Computed values

A neutral silicon-site vacancy in fluorite-type cobalt disilicide (48-atom cell, Si-rich growth conditions) was studied in r2SCAN, where its ΔE_f equals 2.50 eV.